Task: estimate the PBEsol+SOC result for D019 Co3Pt (P6_3/mmc, #194) (spin-parallel state).
Answer: magnetization M 1.38 μB per atom

Q: What does r²SCANh give for CdMoF6 (R-3)?
A: The magnetization M is 0.25 μB per atom.

Task: estimate the PBEsol+SOC result for GGG (Gd3Ga5O12).
Answer: magnetization M 1.04 μB per atom

Task: estimate the PBEsol+SOC result for CeIrGe3 (I4mm, #107).
Answer: magnetization M 0.08 μB per atom

Task: estimate the DFT (LDA) result for Pt3Ni2 (P-1, #2) (ferromagnetic).
Answer: magnetization M 0.43 μB per atom

Task: estimate the PBEsol+SOC result for Nd2InGa (P4/mmm, #123) (at the lattice parameters of La2InGa).
Answer: magnetization M 1.84 μB per atom

Q: What does rVV10 give for MnIrO4 (P2_1, #4)?
A: The magnetization M is 0.36 μB per atom.

Q: What does LAK give for Cu3Co4Ni5 (Pmm2, #25)?
A: The magnetization M is 0.93 μB per atom.

Q: What does DFT-HSE06 give for CrZn3 (I4/mmm, #139) (ferromagnetic)?
A: The magnetization M is 0.91 μB per atom.

Q: What does SOGGA give for FeIr6Cu (P4/mmm, #123) (uniaxial [110] strain of -2.4%)?
A: The magnetization M is 0.00 μB per atom.

Q: What does DFT-PBEsol give for Ni2Pd8Ga (C2/m, #12)?
A: The magnetization M is 0.25 μB per atom.

Task: estimate the DFT-PBEsol result for Mo2InGaO8 (Imm2, #44) (at 5 GPa).
Answer: magnetization M 0.15 μB per atom

Q: What does DFT-PBEsol give for YMn3Ni2 (P6/mmm) (remark: not the ground state)?
A: The magnetization M is 0.58 μB per atom.

Q: What does DFT (LDA) give for CdIrF6 (R-3, #148) (at the lattice parameters of HgIrF6) (remark: doubtful: the smearing may have much effect on the result)?
A: The magnetization M is 0.11 μB per atom.

Task: estimate the MVS result for ZrMnZn3Hg (R3m, #160) (uniaxial [0001] strain of +2.4%).
Answer: magnetization M 0.32 μB per atom

Q: What does DFT-r2SCAN give for MnNi5Ga6 (Immm, #71) ((001) in-plane biaxial strain of +2%) (remark: not the ground state; doubtful: it relaxed to a cell whose proportions differ from the given one's by over 8%)?
A: The magnetization M is 0.30 μB per atom.